When triclinic AgCa2F7 (P-1, no. 2) is calculated with r2SCAN meta-GGA, the capacity for Li down to 1.5 V is 250 mAh/g and the change of volume with Li down to 1.5 V is 4 %. We ran r²SCAN+U+rVV10 on CoVO4 (Cmcm) (metal: Li, role: cathode, start: crystal) and found that its capacity for Li down to 1.5 V is 462 mAh/g and its change of volume with Li down to 1.5 V is 49 %. We ran r2SCAN meta-GGA on triclinic Co5(PO4)3 (P1, no. 1) and found that its capacity for Li down to 1.5 V is 416 mAh/g and its change of volume with Li down to 1.5 V is 3 %.